r2SCAN gives Y2AuSi3 (space group Fmmm) a shear elastic modulus of 66 GPa and a Young's modulus E of 165 GPa.

r2SCANh gives BeZnSi₂As₄ (space group I4̄) a calculated lowest direct bandgap of 1.88 eV, a calculated band gap including spin-orbit coupling of 1.77 eV, a ρ of 4.45 g/cm3 and an energy above the lowest-energy combination of other phases of 11 meV/atom.

r2SCAN gives the (331) surface of purple plague (AuAl2) (space group Fm-3m) an E_vac − EF of 4.48 eV.

derived from AMSET without the carriers' screening of phonons (r2SCAN's bands fitted to HSE06's, with spin-orbit coupling), and from the phonons' Boltzmann equation (r2SCAN) predicts that ordered Mg₀.₇₅Zn₀.₂₅O (space group Pm3̄m) has a dimensionless figure of merit at 900 K, optimized over hole concentration, with the phonon thermal conductivity scaled from 300 K of 0.106.

r2SCAN predicts that a (010) slab of AgMoO₂(AsO₄) (space group P2₁2₁2₁) has a surface energy per unit area of 0.33 J m⁻².

r2SCAN predicts that FeTa2O6 (space group P42/mnm) has a magnetic moment of 0.00 Bohr magnetons per atom.

r2SCAN, from the optical spectrum gives VCu (space group P4/nmm) a Drude plasma energy ħω_p of 3.55 eV.

r2SCAN+rVV10 predicts that RuTeSe (space group P2₁3) has a ρ of 8.61 g/cm3, an energy above the lowest-energy combination of other phases of 12 meV/atom and a cohesive energy (E_coh) of 4.44 eV per atom.

Boltzmann equation in PET-MAD, on a structure that the potential relaxed and DFT didn't predicts that Sr₃B₂O₆ (space group R3̄c) (temperature: 300) has a wave-like tunneling fraction of κL at 300 K from the Boltzmann transport equation with a machine learning potential of 41.14 %, a relative weight of the four-phonon channel in the scattering of phonons that carry heat, from MLIP-based Boltzmann transport at 300 K of 19.4 %, a Λ at κ_cum/κL = 0.5 (MLP-based phonon BTE, 300 K) of 1.5 nm, a κL along a at 300 K (MLIP, BTE) of 1.21 W m-1 K-1, a MLIP-based phonon thermal conductivity in the b direction at 300 K from Boltzmann transport theory of 1.21 W m-1 K-1 and a MLIP-based BTE lattice thermal conductivity along c at 300 K of 1.02 W m-1 K-1.

r2SCAN gives the (0001) surface of C40 TaSi2 (space group P6422) a surface energy per unit area of 2.51 J m⁻².

r2SCAN predicts that Pt₃Ge₂ (space group Cmcm) has a ρ of 14.99 g/cm3, an energy above the lowest-energy combination of other phases of 10 meV/atom, a cohesive energy (E_coh) of 5.40 eV per atom and an electronic density of states at the Fermi level N(EF) of 0.36 per eV per atom.

r2SCAN gives Hf₂TiC₂ (space group C2/m) a magnetic moment of 0.00 Bohr magnetons per atom.